Simulation summary

ScInO3 (P63/mmc) by DFT-PBEsol (remark: without LO-TO splitting) → ω_max(Γ) 634 cm⁻¹